DFT results

Compound  System  Functional  Remark  Bader charge on the adsorbate (net, positive for electron loss) [e]  Vacuum level shift upon adsorption [eV]
GaMe3 adsorbed on bare tetragonal SrTiO3(001), SrO-ended  not dissociated, surface concentration 0.83E14 cm-2  r²SCAN+rVV10  the real surface's reconstruction is left out  -0.18  0.78